potassium hafnium bromide K<sub>2</sub>HfBr<sub>6</sub> [C2/m] by PBEsol → mean atomic volume 32.3 Å^3/atom
lead tin telluride PbSn<sub>3</sub>Te<sub>4</sub> [Cmmm] by vdW-DF3-opt2 → mean atomic volume 32.7 Å^3/atom
intermetallic Pd<sub>7</sub>Cd [Fm-3m], +1.2% [110] uniaxial strain by PBEsol → mean atomic volume 15.0 Å^3/atom
intermetallic ScAgCd<sub>2</sub> [Fm-3m], keeping the ScAgZn<sub>2</sub> lattice by HSE06 → minimum optical phonon frequency ω<sub>min</sub> at the Γ point (imaginary modes negative) 153.3 1/cm
Bi<sub>3</sub>S<sub>3</sub>O<sub>2</sub> [I4/mmm], biaxially strained by +0.8% in the (001) plane by r2SCAN+D3(BJ) (remark: without LO-TO splitting) → highest-frequency Γ mode without LO–TO splitting 528 1/cm
Cs<sub>3</sub>TaS<sub>2</sub>Po<sub>2</sub> [Fmm2] by PBEsol → E<sub>form</sub> -0.92 eV per atom
silver mercury aluminum sulfide AgHg<sub>2</sub>AlS<sub>4</sub> [I-42m] by LDA → theoretical direct gap E<sub>g</sub>,dir 0.376 eV
intermetallic Sc<sub>2</sub>PdCu [P4/mmm] by HSE06 → mean atomic volume 17.7 Å^3/atom